NbCu3Se2S2 (#35)
functional: DFT-r2SCAN
D_calc: 4.85 g/cc
formation energy with respect to competing phases: -1 meV per atom
atomisation energy per atom: 4.30 eV per atom

double perovskite TiMnLa2O6
functional: DFT-r2SCAN
D_calc: 6.24 g/cc
formation energy with respect to competing phases: -17 meV per atom
atomisation energy per atom: 6.62 eV per atom

AlGe (P21/c)
functional: DFT-r2SCAN
D_calc: 3.93 g/cc
atomisation energy per atom: 3.70 eV per atom

GaCdAgTe3 (#20)
functional: r2SCAN+rVV10
D_calc: 5.89 g/cc
formation energy with respect to competing phases: 7 meV per atom
atomisation energy per atom: 2.85 eV per atom

Ti5Nb2O14 (P42/mnm)
functional: DFT-r2SCAN
D_calc: 4.72 g/cc
formation energy with respect to competing phases: 13 meV per atom
atomisation energy per atom: 6.79 eV per atom

Co5Al6 (Immm)
functional: DFT-r2SCAN
D_calc: 5.65 g/cc
formation energy with respect to competing phases: 47 meV per atom
atomisation energy per atom: 4.57 eV per atom
electronic DOS g(EF): 0.31 per eV per atom

BeZn2O3 (#44)
functional: r2SCAN+rVV10
D_calc: 5.29 g/cc
formation energy with respect to competing phases: 60 meV per atom
atomisation energy per atom: 4.69 eV per atom

Y2C2Te (#15)
functional: r2SCAN+rVV10
D_calc: 5.48 g/cc
formation energy with respect to competing phases: 31 meV per atom
atomisation energy per atom: 6.26 eV per atom
electronic DOS g(EF): 0.21 per eV per atom

Cd2Rh3Ni (#166)
functional: DFT-r2SCAN
D_calc: 10.58 g/cc
formation energy with respect to competing phases: 115 meV per atom
electronic DOS g(EF): 0.62 per eV per atom

Sr6Bi3O2 (I4/mmm)
functional: r2SCAN+rVV10
D_calc: 5.83 g/cc
formation energy with respect to competing phases: 71 meV per atom
atomisation energy per atom: 4.05 eV per atom
electronic DOS g(EF): 0.47 per eV per atom

Pd2CaAs2 (#139)
functional: DFT-r2SCAN
D_calc: 7.07 g/cc
formation energy with respect to competing phases: 15 meV per atom
atomisation energy per atom: 4.00 eV per atom
electronic DOS g(EF): 0.35 per eV per atom

Cd4ThBa (#191)
functional: DFT-r2SCAN
D_calc: 7.52 g/cc
formation energy with respect to competing phases: -7 meV per atom
atomisation energy per atom: 2.35 eV per atom
electronic DOS g(EF): 0.68 per eV per atom

InSiSb (#164)
functional: r2SCAN+rVV10
D_calc: 4.99 g/cc
formation energy with respect to competing phases: 233 meV per atom
atomisation energy per atom: 3.32 eV per atom
electronic DOS g(EF): 0.09 per eV per atom

HfZnO3 (#167)
functional: DFT-r2SCAN
D_calc: 8.21 g/cc
formation energy with respect to competing phases: 79 meV per atom
atomisation energy per atom: 6.13 eV per atom

Ga3Sr3SbSi2O14 (#150)
functional: DFT-r2SCAN
D_calc: 4.79 g/cc
formation energy with respect to competing phases: -40 meV per atom
atomisation energy per atom: 5.56 eV per atom

LaCoO3 (lanthanum cobaltite) (#2)
functional: DFT-r2SCAN
D_calc: 7.18 g/cc
atomisation energy per atom: 5.99 eV per atom
experimental value: LaCoO3 (R-3c): density 7280 kg/m³ (298 K, from lattice constants)